DFT results

ZrSnSe2S2 in C2, 1 + 1 superlattice | DFT-PBEsol | average volume per atom 29 A^3/atom
SrCu3Si in P4/nmm | DFT-PBEsol | average volume per atom 17 A^3/atom
Ti2ZnCdMg4 in P4/mmm, 1 + 1 superlattice | DFT-PBEsol (remark: not the ground state; doubtful) | average volume per atom 18 A^3/atom
ordered Sc0.5In0.5N in P-4m2, 1 + 1 superlattice | B1WC | average volume per atom 15 A^3/atom